When VMg₂BiO₆ in Cmcm is calculated with r2SCAN, the calculated density is 5.07 g/cm³. When VMg2BiO6 (Cmcm) is measured, the density is 5.093 g/cm³ (single crystal, calculated from X-ray cell, single-crystal X-ray diffraction).
When Y2NiSb2 in P63/mmc is calculated with r2SCAN, the calculated density is 6.52 g/cm³.
When Sn₃Cu₄MgSr₂ in P4̄m2 is calculated with r2SCAN, the calculated density is 6.16 g/cm³.
When Sn₃In₂Sr in C2/c is calculated with r2SCAN, the calculated density is 6.55 g/cm³.
We ran r2SCAN+rVV10 on H₉Si₃N in P1̄ and found that its calculated density is 1.20 g/cm³.
We ran r2SCAN on Rh₃Np in Pm3̄m and found that its calculated density is 13.9 g/cm³.
We ran r2SCAN+rVV10 on Ca₅As₃ in P6₃/mcm and found that its calculated density is 3.39 g/cm³. As measured, it has a density of 3.42 g/cm³ (Mn5Si3 type, X-ray density, X-ray diffraction).
We ran r2SCAN on AlSc₂La in P4/mmm and found that its calculated density is 4.26 g/cm³.